SevenNet-l3i5 (machine-learned potential) run on CuNi3Au3In3 (P3m1) finished: E_form = -0.08 eV/atom